Calculated properties

Formula & Space group & Case & Method & Result \\
\hline
Fe$_{5}$O$_{7}$ & Cm & - & r2SCAN+U, by a search for non-collinear orders & total magnetization from a noncollinear calculation 4.00 μB per formula unit \\
LiBaNi2Al4O11 & R-3m & - & r2SCAN meta-GGA & volume 9.8 Å^3/atom \\
RuSF2 & P21 & - & r2SCAN+rVV10 & volume 13.9 Å^3/atom \\
Fe3Co2Al8 & I-43m & (211) surface & r2SCAN meta-GGA & surface formation energy 1.68 J/m2 \\